First-principles data

According to PET-OMat-S (machine-learned potential), MgZrSb (001) (space group No. 139) (thickness t = 7.4 Å) has a γ$_{surf}$ of 0.48 J/m2.
According to PET-MAD-S 1.6 (machine-learned potential), the (110) surface of K2NaZnF6 (space group Fm-3m) (8.8 Å film) has a γ$_{surf}$ of 0.53 J/m2.
At the r2SCAN+rVV10 level, PdSn (10-10) (space group No. 194) (thickness t = 3.5 Å) shows a γ$_{surf}$ of 1.18 J/m2.
At the HISS level, the (10-10) surface of Ti2Ni3Cu3 (space group R32) (9.8 Å film) (remark: doubtful: it includes the strain energy of another functional's geometry) shows a γ$_{surf}$ of 2.25 J/m2.
According to GGA-PBEsol, ScNiCu (110) (space group No. 107) (thickness t = 6.8 Å) has a γ$_{surf}$ of 1.40 J/m2.
At the HSE level, perovskite CaIrO$_3$ (001) (thickness t = 7.9 Å) (remark: doubtful: it includes the strain energy of another functional's geometry) shows a γ$_{surf}$ of 1.62 J/m2.
According to r²SCAN, Pt$_5$Cu (110) (space group No. 123) (thickness t = 3.9 Å) has a γ$_{surf}$ of 2.08 J/m2.
According to r²SCAN, LaRhNiSi$_2$ (100) (space group No. 129) (thickness t = 8.2 Å) has a γ$_{surf}$ of 1.66 J/m2.
According to GGA-PBEsol, Mg$_6$AgAl (100) (space group No. 139) (thickness t = 4.5 Å) has a γ$_{surf}$ of 0.81 J/m2.
According to GGA-PBEsol, Pd$_2$Sn$_3$ (0001) (space group No. 194) (thickness t = 19.5 Å) has a γ$_{surf}$ of 0.93 J/m2.
According to r2SCAN+SOC, BaAu$_2$SnS$_4$ (010) (space group No. 23) (thickness t = 7.7 Å) (remark: doubtful: it includes the strain energy of another functional's geometry) has a γ$_{surf}$ of 0.14 J/m2.
According to GGA-PBEsol, TbGa$_2$ (11-20) (space group No. 191) (thickness t = 4.2 Å) has a γ$_{surf}$ of 1.35 J/m2.
At the HSE level, CaLaPd$_4$Ge$_2$ (11-20) (space group No. 187) (thickness t = 10.9 Å) (remark: doubtful: it includes the strain energy of another functional's geometry) shows a γ$_{surf}$ of 1.08 J/m2.
At the AM05 level, LaPtAuSi$_2$ (100) (space group No. 129) (thickness t = 8.6 Å) (remark: doubtful: it includes the strain energy of another functional's geometry) shows a γ$_{surf}$ of 1.52 J/m2.
According to HSEsol, LaGa$_3$ (001) (space group No. 12) (thickness t = 13.9 Å) (remark: doubtful: it includes the strain energy of another functional's geometry) has a γ$_{surf}$ of 1.15 J/m2.
According to GGA-PBEsol, Au$_2$Cu$_3$InSn$_6$ (11-20) (space group No. 148) (thickness t = 3.7 Å) has a γ$_{surf}$ of 0.64 J/m2.
According to r²SCAN, Au$_3$In$_4$Sb$_2$ (010) (space group No. 71) (thickness t = 9.4 Å) has a γ$_{surf}$ of 0.44 J/m2.
According to MS-PBEl, the (10-10) surface of NaGeSb (space group P63mc) (10.4 Å film) (remark: doubtful: it includes the strain energy of another functional's geometry) has a γ$_{surf}$ of 0.65 J/m2.
According to HSE, Pd$_6$Au$_2$Ag (001) (space group No. 12) (thickness t = 7.9 Å) (remark: doubtful: it includes the strain energy of another functional's geometry) has a γ$_{surf}$ of 1.56 J/m2.
At the HSE level, the (001) surface of mcbirneyite (Cu$_3$V$_2$O$_8$) (thickness t = 6.1 Å) shows a γ$_{surf}$ of 0.47 J/m2.
According to GGA-PBEsol, CoAuCu$_4$Sn$_6$ (10-10) (space group No. 164) (thickness t = 10.6 Å) has a γ$_{surf}$ of 1.01 J/m2.
At the HSE level, Fe$_2$CoPt$_3$ (110) (space group No. 10) (thickness t = 9.2 Å) (remark: doubtful: it includes the strain energy of another functional's geometry) shows a γ$_{surf}$ of 1.90 J/m2.
At the HSE level, CaPtAs (11-20) (space group No. 187) (thickness t = 4.2 Å) (remark: doubtful: it includes the strain energy of another functional's geometry) shows a γ$_{surf}$ of 0.94 J/m2.
According to PET-MAD-S 1.6 (machine-learned potential), the (110) surface of ScPdCuSn (space group F-43m) (9.1 Å film) has a γ$_{surf}$ of 1.28 J/m2.